DFT results

1. Mg3Pt2Al (Fd-3m, No. 227), DFT-r2SCAN optimised crystal structure: LAK mean Fermi velocity 6.47 ×10⁵ m/s
2. gaseous MoO(OEt), name: ethoxooxomolybdenum: ωB97M-V//ωB97X-D3(BJ) (remark: the doublet is spin-contaminated, so the true gap may differ much) electronic energy of the doublet relative to the quartet 0.50 eV
3. amorphous SiO2 with a surface OH density of 4.1 nm⁻², Cl atom (in Cl2HOSi; bonded to Si; one of 2 alike) of the adsorbed product of the step O-SiCl3* + H2O → O-SiCl2(OH)* + HCl (earlier: SiCl4 binds at O-H and loses Cl as HCl), surface coverage 0.69 nm⁻²: PBEsol ΔSCF on r2SCAN+rVV10 geometries (remark: its lab check passed, but had no case like this; one small patch, and a learned potential made the glass; the surface is metastable, as it has a lower form; the product may have lower forms) core-level Cl 2p3/2 binding energy (from the vacuum level of the adsorbate-free surface, calibrated to one measured line) 205.88 eV
4. otherwise H-covered Ge(001)-2×1, reaction SnH3* → SnH* + H2(g) (elimination from an adsorbed fragment; the group's H leaves with one of its own H atoms) at the two atoms of one dimer (Ge-SnH3 and Ge-H), 2.56 nm² cell: r2SCAN+rVV10 (remark: not checked against measurements; the surface rearranged as it relaxed) reaction energy (to the separated products) 0.55 eV, reaction energy (to the adsorbed products, before desorption) 0.50 eV, desorption energy of the gaseous product 0.06 eV